Computed values

[HSE06 hybrid DFT] rubidium lithium erbium chloride RbLi₂ErCl₆ (P312) (remark: 4f levels left out): calculated least direct gap = 6.89 eV, calculated band gap with spin-orbit coupling = 6.80 eV
[r²SCAN's bands fitted to HSE06's (with spin-orbit coupling)] BaLaThCu₃Sb₄ (Cc), temperature: 300, bands: hse06, carriers: holes, doping: 19: band gap of the bands used, in HSE06 with spin-orbit coupling = 0.49 eV
[r2SCAN meta-GGA] silver zinc indium selenide AgZn₂InSe₄ (Pmn2₁): volume = 25.3 Å³ per atom
[DFT (PBEsol)] ordered Ba₀.₅Ca₀.₅NiH₃ (Fm3̄m): magnetic moment = 0.00 μB per atom
[r2SCAN meta-GGA] tantalum carbide Ta₄C₃ (C2/m): formation energy = -0.69 eV per atom
[r2SCAN meta-GGA] Y4Pt4O13 (Imm2), (010) surface: ionization energy = 4.89 eV
[isotropic Eliashberg theory in PBEsol] vanadium cobalt beryllium boride V₃CoBe₃B₂ (P6̄2m): superconducting temperature by isotropic Eliashberg theory = 3.7 K
[G0W0 from r²SCAN, with spin-orbit coupling where it matters, averaged at 300 K, over all directions] cinnabar HgTe (P3121), start: r²SCAN, carriers: electrons: mean electron mass by G0W0 = 0.27 mₑ